compound  case  functional  remark  activation energy to reach the tetragonal phase [meV per formula unit]
polar orthorhombic ZrO2 (space group Pca2_1) with 9.38% of the cations replaced by Al and 9.38% by V  zero pressure, single Zr26Al3V3O64 SQS realization, uniform (no nucleation or domain walls) switching through the tetragonal phase  HSE06 on r²SCAN+rVV10 geometries  not checked against measurements; the polar phase is strongly distorted; the tetragonal structure is distorted; the reversed state isn't stable  4.3
FE o-phase ZrO2 (Pca2_1) containing substitutional La (12.5% of cations, filling adjacent bc cation planes in turn) and compensating O vacancies (3.12% of O sites)  no applied stress, Zr28La4O62 supercell, polarization reversed uniformly by way of the tetragonal phase  r²SCAN+rVV10  not checked against measurements; a more distorted form of the stress-free polar phase is lower; the tetragonal structure is distorted; the reversed state isn't stable  16.3